Formula  Method  Remark  Result
R$\bar{3}$m CdCl$_2$(0001)/P6$_3$/mmc MoTe$_2$(0001) stack  r2SCAN+rVV10  -  work of separation 0.212 J/m²; shortest distance across 3.66 Å; interface dipole -0.0548 eV
Fm$\bar{3}$m RbCl(100)/C2/c GdNbO$_4$(110) stack  r2SCAN+rVV10  -  work of separation 0.624 J/m²; shortest distance across 2.77 Å; interface dipole -0.0261 eV
F-43m InP(111)B on P-3m1 Li2CeP2(0001)  r2SCAN+rVV10  -  work of separation 0.993 J/m²; shortest distance across 2.40 Å; interface dipole 1.69 eV
Im$\bar{3}$m W(100)/Pnma Nb$_2$C(100) stack  r2SCAN+rVV10  -  work of separation 5.79 J/m²; shortest distance across 2.26 Å; contact potential 0.734 eV
P$\bar{3}$m1 MgBr$_2$(0001)/R$\bar{3}$m Tl$_2$O(0001) stack  r2SCAN+rVV10  -  work of separation 0.201 J/m²; shortest distance across 3.79 Å; interface dipole -0.125 eV
Pnnm CrB$_4$(101)/F$\bar{4}$3m ZnS(100) stack  r2SCAN+rVV10  this method failed a lab check: work of separation  work of separation 1.45 J/m²
Fm$\bar{3}$m Li$_2$S(111)/F$\bar{4}$3m GaAs(111)A stack, lattice match 3  r2SCAN+rVV10  -  work of separation 0.770 J/m²; shortest distance across 2.51 Å; interface dipole -1.62 eV
Fm$\bar{3}$m Pt(100)/Pm$\bar{3}$m RbHgF$_3$(100) stack  r2SCAN+rVV10  this method failed a lab check: work of separation  work of separation 1.68 J/m²
Fm$\bar{3}$m KBr(100)/I4/mmm BaO$_2$(110) stack, lattice match 2  r2SCAN+rVV10  -  work of separation 0.280 J/m²; shortest distance across 2.83 Å; interface dipole 0.565 eV
Pm$\bar{3}$m LaAlO$_3$(110)/Fm$\bar{3}$m PbSe(110) stack  r2SCAN+rVV10  -  work of separation 0.580 J/m²; shortest distance across 2.44 Å; interface dipole 0.210 eV
P4$_2$/mnm ZnSb$_2$O$_6$(100)/P4$_2$/mnm SnO$_2$(100) stack  r2SCAN+rVV10  -  work of separation 3.22 J/m²; shortest distance across 1.99 Å; interface dipole -0.139 eV
I4$_1$/a CaMoO$_4$(001)/Fd$\bar{3}$m Si(100) stack  r2SCAN+rVV10  -  work of separation 1.47 J/m²; shortest distance across 1.65 Å; interface dipole -0.286 eV
Fm-3m KCl(100) on P-3m1 BaMg2As2(10-11)  r2SCAN+rVV10  -  work of separation 0.481 J/m²; shortest distance across 2.62 Å; interface dipole -1.12 eV
Fe(110)/Nb$_2$O$_5$(100) interface  r2SCAN+rVV10  this method failed a lab check: a work of adhesion's change between two substrates  work of separation 1.93 J/m²; work of adhesion (at most twice the metal's surface energy) 1.93 J/m²; contact angle 109 degrees
Imma MgB7(001) on Pnma GeSe(001)  r2SCAN+rVV10  -  work of separation 1.47 J/m²; shortest distance across 2.07 Å; interface dipole 0.0176 eV
F$\bar{4}$3m GaP(110)/Pbca HfO$_2$(010) stack  r2SCAN+rVV10  -  work of separation 1.52 J/m²; shortest distance across 1.92 Å; interface dipole 0.495 eV
Fm$\bar{3}$m LuS(100)/Pnma SrSnO$_3$(101) stack, lattice match 2  r2SCAN+rVV10  this method failed a lab check: work of separation  work of separation 2.97 J/m²
Fm-3m ThP(100) on F-43m GaSb(110)  r2SCAN+rVV10  this method failed a lab check: work of separation  work of separation 1.09 J/m²
Cmcm CaAg(010)/P6$_3$/mmc K$_3$Sb(0001) stack, lattice match 4  r2SCAN+rVV10  this method failed a lab check: work of separation  work of separation 0.397 J/m²
Fm$\bar{3}$m NaCl(100)/F$\bar{4}$3m AlAs(110) stack, lattice match 2  r2SCAN+rVV10  -  work of separation 0.370 J/m²; shortest distance across 2.40 Å; interface dipole -1.66 eV
Pm$\bar{3}$m Sr$_3$SnO(100)/Fm$\bar{3}$m YB$_{12}$(100) stack  r2SCAN+rVV10  -  work of separation 2.23 J/m²; shortest distance across 1.55 Å; contact potential -2.24 eV
P63/mmc TaS2(0001) on P4/nmm InBi(001)  r2SCAN+rVV10  -  work of separation 0.423 J/m²; shortest distance across 2.99 Å; contact potential 1.69 eV
Fd$\bar{3}$m Ge(110)/Pn$\bar{3}$m SiC$_2$N$_4$(110) stack  r2SCAN+rVV10  -  work of separation 0.738 J/m²; shortest distance across 1.93 Å; interface dipole -0.0484 eV
Ni(001)/LiTaO$_3$(10$\bar{1}$0) interface  r2SCAN+rVV10  this method failed a lab check: a work of adhesion's change between two substrates  work of separation 1.50 J/m²; work of adhesion (at most twice the metal's surface energy) 1.50 J/m²; contact angle 119 degrees